* orthorhombic Na2B3O in Cmmm: HSE theoretical least direct gap 0.50 eV